| Formula | Space group | measured | Theory | Result |
|---|---|---|---|---|
| In₄Ca | No. 12 | - | r2SCAN+rVV10 | density 6.14 g/cm³; energy above competing phases 12 meV/atom; cohesive energy 2.91 eV/atom; states at Fermi level 0.27 per eV per atom |
| ZrSeS | No. 156 | - | r2SCAN+D4 | density 4.54 g/cm³; energy above competing phases 0 meV/atom |
| Ti₂Tl₂O₅ | No. 12 | - | r2SCAN+rVV10 | density 6.78 g/cm³; energy above competing phases 42 meV/atom; cohesive energy 5.69 eV/atom |
| Sn₂HfO₄ | No. 135 | - | r2SCAN+rVV10 | density 6.73 g/cm³; energy above competing phases 98 meV/atom; cohesive energy 5.97 eV/atom |
| NbSe5 | P-1 | - | vdW-DF3-opt2 | density 5.54 g/cm³; energy above competing phases 53 meV/atom; states at Fermi level 0.40 per eV per atom |
| MgCu₂SiTe₄ | No. 121 | - | r2SCAN+rVV10 | density 5.23 g/cm³; energy above competing phases 25 meV/atom; cohesive energy 3.43 eV/atom |
| CuLuS₂ | No. 194 | - | r²SCAN | density 5.25 g/cm³; energy above competing phases 86 meV/atom; cohesive energy 5.00 eV/atom |
| Hg₃Pd₇Mg₂ | No. 139 | - | r²SCAN | density 11.78 g/cm³; energy above competing phases 3 meV/atom; cohesive energy 3.21 eV/atom; states at Fermi level 0.27 per eV per atom |
| V3Cr2B6 | Cmmm | - | GGA-PBEsol | density 5.88 g/cm³; energy above competing phases 13 meV/atom; states at Fermi level 0.56 per eV per atom |
| In₂CuY | No. 139 | - | r2SCAN+rVV10 | density 7.54 g/cm³; energy above competing phases 22 meV/atom; cohesive energy 3.90 eV/atom; states at Fermi level 0.27 per eV per atom |
| MoNaCs₂Br₆ | No. 225 | - | r2SCAN+U+rVV10 | density 4.39 g/cm³; energy above competing phases -3 meV/atom |
| Ca₂Sr₂Sb₂O | No. 139 | - | r²SCAN | density 4.40 g/cm³; energy above competing phases -60 meV/atom; cohesive energy 4.14 eV/atom |
| ZrHf₃C₂ | No. 166 | - | r²SCAN | density 10.87 g/cm³; energy above competing phases 44 meV/atom; cohesive energy 7.40 eV/atom; states at Fermi level 0.57 per eV per atom |
| Sn₅Se₆ | No. 12 | - | optB86b-vdW | density 5.86 g/cm³; energy above competing phases 18 meV/atom; states at Fermi level 0.40 per eV per atom |
| MgAg₂SiSe₄ | No. 121 | - | r²SCAN | density 4.82 g/cm³; energy above competing phases 39 meV/atom; cohesive energy 3.38 eV/atom |
| Ba2LaPt | P4/nmm | - | r²SCAN | density 5.49 g/cm³; energy above competing phases 4 meV/atom; cohesive energy 4.05 eV/atom; states at Fermi level 0.55 per eV per atom |
| MoZn6 | C2/m | - | r²SCAN | density 8.09 g/cm³; energy above competing phases 136 meV/atom; cohesive energy 1.97 eV/atom; states at Fermi level 0.38 per eV per atom |
| Co₂TmGe₂ | No. 139 | - | GGA-PBEsol | density 9.61 g/cm³; states at Fermi level 0.56 per eV per atom |
| Zn₆K₂O₇ | No. 58 | - | r²SCAN | density 4.96 g/cm³; cohesive energy 3.63 eV/atom |
| Cu₃AsTe₄ | No. 121 | - | r²SCAN | density 6.08 g/cm³; energy above competing phases 7 meV/atom; cohesive energy 3.02 eV/atom; states at Fermi level 0.29 per eV per atom |
| L12 scandium trialuminide | - | density = 3.032 g/cm³ (X-ray density) | r²SCAN | density 3.06 g/cm³; energy above competing phases -83 meV/atom; cohesive energy 4.18 eV/atom; states at Fermi level 0.30 per eV per atom |
| AuCuTe₂Se₂ | No. 11 | - | r2SCAN+rVV10 | density 7.56 g/cm³; energy above competing phases 50 meV/atom; cohesive energy 3.12 eV/atom; states at Fermi level 0.07 per eV per atom |
| SnAu₄Ag₄ | No. 139 | - | r2SCAN+rVV10 | density 13.96 g/cm³; energy above competing phases 32 meV/atom; cohesive energy 3.54 eV/atom; states at Fermi level 0.27 per eV per atom |
| ZrGeSb | P4/nmm | - | r2SCAN+D4 | density 7.53 g/cm³; energy above competing phases 2 meV/atom; states at Fermi level 0.31 per eV per atom |
| Ga₈Ba₈O₁₉ | No. 12 | - | r²SCAN | density 6.25 g/cm³; energy above competing phases 113 meV/atom; cohesive energy 5.07 eV/atom |
| Cd₅Na₃ | No. 119 | - | r2SCAN+rVV10 | density 5.87 g/cm³; energy above competing phases 53 meV/atom; cohesive energy 1.31 eV/atom; states at Fermi level 0.24 per eV per atom |
| Sn₃Ti₂O₁₀ | No. 4 | - | r²SCAN | density 5.92 g/cm³; energy above competing phases 23 meV/atom; cohesive energy 5.60 eV/atom |
| Hg2SnSe4 | I-4 | density = 7.03 g/cm³ (thiogallate (defect chalcopyrite), directly measured density) | r2SCAN+rVV10 | density 7.05 g/cm³; energy above competing phases 12 meV/atom; cohesive energy 2.57 eV/atom |
| GdZnIn2 | C2/m | - | r²SCAN | density 8.11 g/cm³; energy above competing phases 92 meV/atom; cohesive energy 2.97 eV/atom; states at Fermi level 0.38 per eV per atom |
| HfSc₂N₂ | No. 166 | - | r²SCAN | density 6.96 g/cm³; energy above competing phases 70 meV/atom; cohesive energy 6.50 eV/atom; states at Fermi level 0.36 per eV per atom |
| tetraindium triselenide | No. 58 | - | r²SCAN | density 5.78 g/cm³; energy above competing phases 17 meV/atom; cohesive energy 3.02 eV/atom |
| HgZr₃O | No. 221 | - | GGA-PBEsol | density 9.39 g/cm³; energy above competing phases 41 meV/atom; states at Fermi level 1.14 per eV per atom |